Computed values

When AgCuS [Cmcm] (-2.4% biaxial strain in the (010) plane) is calculated with GGA-PBE, the energy relative to the unstrained structure is 5.356 meV atom⁻¹ and the average in-plane stress (tensile positive) is -1.810 GPa. When HfZrSnSe6 [P3m1, trigonal] (biaxially strained by -1% in the (0001) plane) is calculated with PET-OMat-S+D3(BJ) (machine-learned potential), the energy relative to the unstrained structure is 2.048 meV atom⁻¹ and the average in-plane stress (tensile positive) is -1.357 GPa.